Crystal & Symmetry & System & Theory & Remark & Result \\
\hline
GeSe$_{2}$ glass & - & reaction Ge-Se + HF → Ge-F + H-Se of one molecule with one Ge-Se bond, for one 2.4 Å bond taken because it yields a low product, with the molecule placed alongside but not yet reacted, the attacked Ge being bonded to 4 Se and the leaving Se to 2 Ge at an angle of 79° to that bond & r2SCAN+rVV10 & a learned potential made the glass & Bader atomic charge Q of the attacked germanium centre 0.99 e; partial charge (Bader) on the leaving Se -0.54 e; QTAIM charge of the molecule's F atom -0.80 e; net atomic charge of the transferred H from Bader analysis 0.73 e \\
β-Si$_{3}$N$_{4}$(0001) termination carrying 6.0 NH$_{2}$ + 6.0 NH per nm² & - & N atom (in C8H21N3Ta; bonded to 2 H and Ta) of the adsorbed product of the step N-Ta(NtBu)(NEt2)2* + NH3 → N-Ta(NtBu)(NH2)(NEt2)* + HNEt2 (earlier: Ta(NtBu)(NEt2)3 binds at N-H and loses NEt2 as HNEt2), surface concentration Γ = 0.67 nm⁻² & r2SCAN+rVV10 & the product may have lower forms & d_N-H 1.01 Å; d_N-Ta 1.99 Å; height relative to the topmost heavy atom of the surface before adsorption 3.0 Å \\
CH$_{3}$Cl(a) → CH$_{3}$(a) + Cl(a) on the Cu(111) facet & - & - & rev-vdW-DF2 & not checked against measurements & Δ$_{r}$E for separately adsorbed species -0.80 eV \\
low-quartz SiO$_{2}$(0001) with 9.7 geminal silanols per square nanometre, in which 9.7 OH per square nanometre have been exchanged for Cl & - & one impact of a neutral 50 eV Ar atom, incident along the surface normal, on a trajectory passing 1.93 Å from the Cl atom 0.7 Å above the top and 0.54 Å from the O atom 1.4 Å below the top, substrate at 0 K & r2SCAN molecular dynamics & the slab is thin for this impact; one trajectory, not a mean & kinetic energy of the remaining atoms at the end of the simulation (616 fs) 3.04 eV; net potential energy gained by the end of the 616 fs simulation 13.14 eV; energy lost to the surrounding solid (modeled as damping) by the end of the simulation at 616 fs 34.08 eV \\
monoclinic HfO2 & P21/c & Si on Hf's site next to interstitial H, net spin 0 μB at charge +1 and 1 μB at charge 0 & HISS & one charge is never the lowest (negative U); this method missed its lab check & (0/+1) charge transition level above the VBM 5.23 eV; (0/+1) charge transition level below the CBM 1.35 eV \\
HfF$_{4}$ (100) & - & reaction Hf(OiPr)3* + F* + iPrOH(g) → Hf(OiPr)4* + HF(g) at a top Hf atom (originally bonded to 6 F), surface unit cell of 1.52 nm² & ωB97M-V//r2SCAN+rVV10 & not checked against measurements; a state may be metastable & ΔE$_{uptake}$ of the ligand 0.39 eV \\
molybdenum & Im-3m & suspended (111)-oriented film, 1.18 nm in thickness,, 13 layers of atoms, upper face decorated with ordered nitrogen adatoms at an areal density of 5.8 nm⁻² & RPBE on rescaled r2SCAN geometries & - & N(E$_{F}$) per atom of the conductor 0.845 states/(eV atom) \\
monoclinic zirconium(IV) oxide & P2$_{1}$/c & complex formed by a Ca atom occupying a Zr lattice site and an O vacancy (Ca$_\text{Zr}$–V$_\text{O}$), charge +1, spin 1/2, on the O site with 3 Zr at a mean 2.09 Å, about C1 symmetry, nucleus: Zr with 7 O at 2.05 to 2.25 Å, 2.25 Å from the atom with the most spin & HSE06 & this charge is never the stable one & ⁹¹Zr nuclear quadrupole coupling constant (NQCC) -30.5 MHz; EFG asymmetry parameter η 0.45; Voronoi atomic spin population ρ -0.014 electrons; l = 0 projected spin population in the atom's PAW sphere -0.003 electrons; N$_{p}$↑ − N$_{p}$↓ in the atom's PAW sphere -0.001 electrons; d-projected spin magnetization within the atom's PAW sphere -0.011 electrons \\